First-principles data

Task: estimate the r2SCAN result for orthorhombic Ta2NiB2 in #71.
Answer: shear modulus 203 GPa and Young's modulus 493 GPa

Q: What does r2SCAN give for rhombohedral ordered Mg0.5Zn0.5Te0.5Se0.5 in #160?
A: The shear modulus is 20 GPa and the Young's modulus is 54 GPa.

Task: estimate the r2SCAN result for monoclinic Ti4V3 in #11.
Answer: shear modulus 42 GPa and Young's modulus 112 GPa

Q: What does r2SCAN give for tetragonal La3Dy in #139?
A: The shear modulus is 12 GPa and the Young's modulus is 32 GPa.

Task: estimate the r2SCAN result for tetragonal CrPt6Al in #123.
Answer: shear modulus 90 GPa and Young's modulus 239 GPa

Task: estimate the r2SCAN+rVV10 result for tetragonal Ta2Ge in #140.
Answer: shear modulus 101 GPa and Young's modulus 262 GPa

Task: estimate the r2SCAN result for monoclinic Lu6Te2S in #14.
Answer: shear modulus 31 GPa and Young's modulus 79 GPa

Task: estimate the r2SCAN result for In3Te2 in R-3m.
Answer: shear modulus 9 GPa and Young's modulus 23 GPa

Q: What does r2SCAN+rVV10 give for monoclinic SrTh2Te5 in #14?
A: The shear modulus is 23 GPa and the Young's modulus is 60 GPa.

Task: estimate the r2SCAN result for orthorhombic TaMo in #65.
Answer: shear modulus 78 GPa and Young's modulus 211 GPa

Task: estimate the r2SCAN result for triclinic Hf3SnO8 in #2.
Answer: shear modulus 84 GPa and Young's modulus 221 GPa

Q: What does r2SCAN+rVV10 give for tetragonal ordered Ag2Te0.5S2.5 in #87?
A: The shear modulus is 25 GPa and the Young's modulus is 67 GPa.